{"compound": "SiH2(NHtBu)2 adsorbed on bare β-Ga2O3(010)", "system": "coverage 0.49 per nm², reacted: split into SiC4H11N (on Ga and O) and C4H11N (unbound), 1 Si-H and 1 Si-N bonds opened and 1 N-H bond formed", "method": "r2SCAN+rVV10", "remark": "not checked against measurements; the surface is metastable, as it has a lower form; other products may be lower", "adsorption energy of the reacted state relative to the gas-phase molecule (negative if exothermic) [eV]": -3.71}
{"compound": "aqueous Ge(OH)-OGeOH + HCl reaction (Ge–O cleavage, GeO cluster model)", "system": "extra explicit H2O: 3, etchant: 1 mol/L, preassociated, mechanism: associative", "method": "ωB97M-V/C-PCM//B3LYP-D4", "remark": "this method missed its lab check", "G_rel of the 1st intermediate (adduct, T = 25 °C, referenced to separated reactants) [kJ mol⁻¹]": -31.0, "G(TS2) − G(separated reactants) for H transfer at 25 °C [kJ mol⁻¹]": -12.6, "relative free energy at 25 °C of the adduct formed as the second intermediate, with the sum of the isolated reactants set to zero [kJ mol⁻¹]": -18.9, "ΔG(TS3, H transfer) vs. separated reactants at 25 °C [kJ mol⁻¹]": -6.6, "G(INT3, adduct) − G(separated reactants) at 25 °C [kJ mol⁻¹]": -24.9, "Gibbs energy of the fourth transition state relative to the separated reactants (Ge-Cl forms and Ge-O breaks, 25 °C) [kJ/mol]": -16.3}
{"compound": "monoclinic hafnium oxide", "space_group": "P21/c", "system": "lithium–lanthanum complex (Li_{i}–La_{Hf}), charge +2, spin 1, about C1 symmetry, nucleus: O with 3 Hf at 2.11 to 2.26 Å, 1 O at 2.22 Å and 1 Li at 2.26 Å, 2.22 Å from the atom with the most spin", "method": "r2SCAN on HSE06 geometries", "remark": "in a test radical the isotropic part was over 25% off the all-electron value", "¹⁷O A_iso [MHz]": -39.3, "anisotropic ¹⁷O hyperfine coupling constant b (A∥ = a + 2b) [MHz]": -32.3}
{"compound": "InGaZnO4", "space_group": "P2/m", "system": "Li on Zn's site next to W on In's site, Ga and Zn ordered in rows, charge +1, spin 1/2, on the In site with 6 O at a mean 2.19 Å, about C1 symmetry, nucleus: W with 6 O at 1.85 to 2.08 Å, part of the defect and with the most spin", "method": "HSE06 hybrid DFT", "remark": "transition-metal guests' couplings missed their lab check; sensitive to the k-mesh; the orbital term is left out, and may be large; the isotropic part lacks core polarization; in a test radical the isotropic part was over 25% off the all-electron value", "axial hyperfine parameter b for ¹⁸³W (with A∥ = a + 2b) [MHz]": -33.7}
{"compound": "Al3Hf", "space_group": "I4/mmm", "system": "interstitial hafnium, TiAl3 prototype, Pearson symbol tI8", "method": "RPBE + transition-state theory with r2SCAN vibrations", "remark": "the same calculation in r2SCAN missed its lab check on diffusion in compounds; its lowest form is Hf on Al's site plus Al interstitial; a lower path may exist", "base-10 logarithm of the point-defect diffusivity (cm²/s) at 300 °C for migration within the basal plane": -15.2}
{"compound": "gaseous BeH2", "system": "name: beryllium dihydride", "method": "binary-encounter-Bethe (BEB) theory on Hartree-Fock orbitals with an ωB97M-V threshold", "remark": "this method missed its lab check", "maximum total electron-impact ionization cross section [Å²]": 3.01}
{"compound": "the reactant complex of the gas-phase abstraction Ni(Me-amd)2 + CH3 → Ni(CH3NC(CH3)NCH2)(Me-amd) + CH4", "system": "doublet; Me-amd: N,N'-dimethylacetamidinate", "method": "PW6B95-D3(BJ)//ωB97X-D3(BJ)", "remark": "not checked against measurements", "enthalpy at 298 K with respect to the infinitely separated reactants [kJ mol⁻¹]": -30.4}
{"compound": "La2O3(0001) (hexagonal, hydroxylated, 10.0 OH/nm²)", "system": "O atom (in HO2; bonded to H and O, and to La of the surface; donating an H bond to O) of the adsorbed product of the step OH* + H2O2 → OOH* + H2O, areal coverage of 0.83 per square nanometer", "method": "PBEsol ΔSCF on r2SCAN+rVV10 geometries", "remark": "not checked against measurements; one of several forms of this termination; the surface is metastable, as it has a lower form; the product may have lower forms; a little less sure, as it converged slowly", "chemical shift ΔE_b of the O 1s photoelectron line, referred to O attached to H and a second O in gas-phase H2O2 [eV]": -4.45}
{"compound": "O interstitial defect in amorphous In2O3", "system": "at a site where it rests at charge 0 as a peroxide ion, with O bonded to In at 2.20 Å, In at 2.49 Å, In at 2.58 Å, In at 2.65 Å, and O bonded to In at 2.21 Å, In at 2.27 Å, In at 2.31 Å", "method": "HSE06 hybrid DFT", "remark": "a learned potential made the glass; not checked against measurements, and a related check on crystals missed; one site in one model", "(0/2−) charge transition level above the VBM [eV]": 1.39}
{"compound": "bare wurtzite ZnO(10-10)", "system": "recoil ejection of O from the surface, O sitting 0.99 Å below the top atom, 4-fold coordinated to substrate Zn, kicked straight out along the normal, lateral cell area 1.34 nm², 0 K", "method": "r2SCAN+rVV10 on r2SCAN geometries", "remark": "not checked against measurements", "rigid dissociation energy for loss of neutral O (no atoms relaxed) [eV]": 6.99}
{"compound": "tantalum disilicide", "space_group": "P6222", "system": "yttrium substituting for tantalum, chemical-potential range limited by precipitation of the pure elements or by vacancies forming spontaneously, without other compounds as competing phases", "method": "RPBE on r2SCAN geometries", "remark": "not checked against measurements", "heat of solution of bulk yttrium at the Ta-rich limit [eV]": 1.38, "heat of solution of bulk yttrium at the Si-rich limit [eV]": 0.05}
{"compound": "polar orthorhombic (Pca21) ZrO2 with Mg on 3.12% of the cation sites and Ta on 6.25% of the cation sites", "system": "stress-free, one quasi-random Zr29Ta2MgO64 cell, uniform polarization reversal with oxygen crossing the cation planes, through Pbcm", "method": "DFT-LDA", "remark": "the same calculation in r2SCAN+rVV10 missed its lab check; real films switch at far lower fields", "intrinsic coercive field from the maximum slope of the switching path, forward [MV/cm]": 14.2, "backward-switching intrinsic E_c, from the steepest gradient of the energy–polarization path [MV/cm]": 14.2}
{"compound": "rock-salt SrO with 4 Mg for Sr in 16 formula units", "system": "one quasi-random cell, stress-free", "method": "GGA-PBEsol", "remark": "not checked against measurements", "ΔE_mix vs. 0.75 SrO + 0.25 MgO, both rock salt [meV per formula unit]": 279.1}
{"compound": "surface reaction SiH2I2* → SiHI2* + H* over MnP-structured RhSi(011), Si-terminated, axes b < a < c, with a preadsorbed Cl density of 8.8 per nm²", "system": "periodic surface cell of 1.58 square nanometres", "method": "harmonic transition-state theory on r2SCAN+rVV10//rev-vdW-DF2", "remark": "the same calculation in rev-vdW-DF2 missed its lab check on clean surfaces' barriers; no saddle, and the path may rise further", "log10 k_f(200 °C) in s⁻¹": 7.2, "log10 k_f(300 °C) in s⁻¹": 8.2, "log10 k_f(400 °C) in s⁻¹": 9.0, "log10(k_rev/s⁻¹) at 300 °C, per site at unit coverages": -0.9}
{"compound": "Rh", "space_group": "Fm-3m", "system": "under a constant hydrostatic pressure of 4 GPa, in tension along [111], other stresses relaxed, stress and strain counted from the hydrostatic state", "method": "r2SCAN meta-GGA", "remark": "run without spin, though a magnetic state lies lower at the highest stress", "transverse strain ε_[1-10] under an applied tensile strain of 1% [%]": -0.2, "transverse strain ε_[1-10] under an applied tensile strain of 2.5% [%]": -0.5, "transverse strain ε_[1-10] under an applied tensile strain of 5% [%]": -0.9, "transverse strain ε_[1-10] under an applied tensile strain of 7.5% [%]": -1.3}
{"compound": "α-cristobalite SiO2(101) surface with a single-silanol density of 4.9 nm⁻²", "system": "reaction O-Fe(C5H5)* + H2S → O-Fe(SH)* + CpH (co-reactant's ligand exchange; following O-H* + FeCp2 → O-Fe(C5H5)* + CpH; the grafted Fe is bonded to one O and one OH of the surface), 1.63 nm² simulation cell", "method": "transition-state theory on r2SCAN+rVV10", "remark": "this method missed its lab check on barriers; the products lie above the transition state", "log10 of the rate constant in s⁻¹ from the adsorbed state at 300 °C": 8.4, "log10 of the rate constant in s⁻¹ from the adsorbed state at 400 °C": 9.0}
{"compound": "elementary step HCOOH* → HCO* + OH* over Mo(321) in the presence of 2.7 preadsorbed CH2CHCH2 species per nm²", "system": "periodic surface cell of 1.11 square nanometres", "method": "rev-vdW-DF2", "remark": "this method missed its lab check on clean surfaces' barriers", "E_a from the adsorbed reactant [eV]": 0.27, "E_TS − E(separately adsorbed products) [eV]": 1.81, "coverage-induced shift of the transition-state energy from its clean-surface value, both relative to the gas phase [eV]": 0.17}
{"compound": "CO on GaN(10-10) with full NH2 coverage of the top Ga atoms and full H coverage of the top N atoms (one per atom)", "system": "coverage 1.01 per nm², reacted: CH2NO (with NH2 from the surface, on Ga)", "method": "ωB97M-V//r2SCAN+rVV10", "remark": "not checked against measurements; other products may be lower", "adsorption energy of the reacted state relative to the gas-phase molecule (negative if exothermic) [eV]": -0.16}
{"compound": "Pt2Al3", "space_group": "P-3m1", "system": "unsupported (01-12) film with a thickness of 0.42 nm, made, 6-layer slab", "method": "r2SCAN meta-GGA", "Fermi-level DOS per atom [states/(eV atom)]": 0.414}
{"compound": "reaction H2* → 2 H* on Al-terminated Al3Ta(110) precovered with 6.5 I per nm²", "system": "periodic surface cell of 1.4 square nanometres", "method": "r2SCAN+rVV10//rev-vdW-DF2", "remark": "the same calculation in rev-vdW-DF2 missed its lab check on clean surfaces' barriers; the layer has a lower arrangement that the search missed; the layer rearranges into a higher form than its reference, and a lower one may exist; the saddle is mainly another motion than the bond's breaking", "E_a from the adsorbed reactant [eV]": 0.86, "E_a,app (from the gas-phase reactant) [eV]": 0.82}
{"compound": "one Br atom on free-standing graphene with a divacancy whose 4 rim atoms are replaced by N", "method": "r2SCAN+rVV10", "remark": "the atom probably desorbs more easily than it passes", "zero-point correction to the barrier for crossing the sheet from where the species lands [eV]": 0.02}
{"compound": "amorphous In-Zn oxide (In:Zn = 1:1)", "system": "O atom (bonded to 4 In; 3.40 Å from the defect) at interstitial H (charge +1; as a hydroxyl; nearest metals In at 2.6 Å, In at 2.7 Å, In at 2.7 Å, In at 2.8 Å and In at 2.9 Å)", "method": "LAK on r2SCAN geometries", "remark": "such values missed their lab check; a learned potential made the glass", "nuclear quadrupole coupling constant C_Q of ¹⁷O [MHz]": 2.72}
{"compound": "MgF2 (110) surface", "system": "reaction Mg* + F* + iPrOH(g) → Mg(OiPr)* + HF(g) at a top Mg atom (originally bonded to 5 F), in-plane supercell area: 1.58 nm2", "method": "HSE06-D3(BJ)//r2SCAN+rVV10", "remark": "not checked against measurements", "reaction energy of ligand uptake [eV]": 0.27}
{"compound": "Ga dangling bond with N_3 back-bonding and an added F, near the Si3N4/GaN interface on the polar faces", "system": "0.6 Å from the Si3N4/Ga-face GaN(0001) interface (interface 1), on the GaN side", "method": "TASK", "remark": "one site in one model; shallow levels aren't counted; a lower structure may be missing; the passivant also bonds to other atoms; the carrier is trapped on other atoms nearby", "equilibrium charge state with E_F = E_VBM of GaN [e]": 2, "equilibrium charge state with E_F at the conduction band edge of GaN [e]": 0.00}